compound  system  functional  remark  ΔE<sub>seg</sub> (free surface) for a solute moving from a bulk Al substitutional site onto the Al fracture surface, negative if bound [eV]
Si segregant at the Ti-terminated Al(111)/TiN(111) coincidence interface  0.90 nm² of interface per solute atom, surface cell ratio 13:12, relative rotation 16.1°, residual TiN strain -1.7% / -1.7%  r²SCAN  not checked against measurements; an idealized interface, with no sites tried inside the TiN; the fracture surfaces are metastable; the conductor would break within itself first  -0.25